LDA run on copper tin oxide (CuSnO2) (space group Pmm2) (remark: doubtful: it includes the strain energy of another functional's geometry) finished: formation enthalpy = -0.91 eV atom⁻¹
LDA run on scandium magnesium tantalum oxide (ScMg2TaO6) (space group Pmm2) (remark: doubtful: it includes the strain energy of another functional's geometry) finished: formation enthalpy = -3.04 eV atom⁻¹